Computed values

formula	space group	theory	Sb–neighbour distance averaged over the 8 closest atoms [Å]
Li4Mg2Cd2BiSb3	#42	DFT-r2SCAN	2.890
NaLiCa2SbP	#6	DFT-HSE06	3.051